Simulation summary

formula, space group, case, method, remark, result
an extra Ta atom in hydrogenated amorphous silicon nitride (SiN:H) with 20% H, -, "charge +3, Fermi level at mid-gap, mean over cells' lowest sites", DFT-r2SCAN, not checked against measurements; the glass is a bond-switching model; the glass settled further in some cells, solution energy (against bulk Ta) 4.99 eV; solution energy (against a free Ta atom) -2.93 eV
zirconium nitride, Fm3̄m, Os-on-N substitution, optB86b-vdW on r2SCAN geometries, not checked against measurements, solution energy (against bulk Os and N2) 8.14 eV
hafnium nitride, Fm3̄m, "Sb-on-N substitution, chemical-potential range limited by precipitation of the pure elements or by vacancies forming spontaneously, without other compounds as competing phases", RPBE on r2SCAN geometries, not checked against measurements, "solution energy (Hf-rich, Sb from bulk Sb) 6.70 eV; solution energy (N-rich, Sb from bulk Sb) 7.47 eV"
WN, Pm-3m, Sb on N's site, PBEsol on r2SCAN geometries, not checked against measurements, solution energy (against bulk Sb and N2) 7.28 eV
interstitial Ir in amorphous Hf₂Si₂O₅N₂, -, "q = -1, midgap Fermi level, mean over the most stable site in each supercell", DFT-r2SCAN, not checked against measurements; a learned potential made the glass, solution energy (against bulk Ir) 2.91 eV; solution energy (against a free Ir atom) -4.19 eV
Ti₂AlN, P6₃/mmc, Ga in an interstitial position, optB86b-vdW on r2SCAN geometries, not checked against measurements, solution energy (against bulk Ga) 1.63 eV
purple plague, Fm3̄m, Pt-on-Au substitution, DFT-r2SCAN, not checked against measurements, solution energy (against bulk Pt and bulk Au) -1.58 eV
WSi2, I4/mmm, "He trapped at a vacancy of W, He next to 10 Si and 4 W, including the vacancy's formation, He taken from He gas, removed W referred to the pure element", PBEsol on rescaled r2SCAN geometries, not checked against measurements; vacancy energies converge slowly with the cell's size in this crystal, solution energy (without zero-point energy) 4.31 eV; solution energy (with zero-point energy from r2SCAN) 4.42 eV